compound; symmetry; case; method; remark; energy of substitution [eV]
K2BaCd2Te4; P-1; Sb_Cd center, 1 of 6 replaced; HSE06; doubtful: it includes the strain energy of another functional's geometry; 2.1